Task: estimate the r2SCAN meta-GGA result for La8NiAg2 in C2/m.
Answer: mean Bader charge (La) 0.66 e, mean Bader charge (Ni) -1.81 e and mean Bader charge (Ag) -1.72 e

Task: estimate the r2SCAN meta-GGA result for the Sc-Ru-Al compound Sc12RuAl3 in P4/mmm.
Answer: magnetisation 0.009 T and spin polarisation at Fermi level 5 %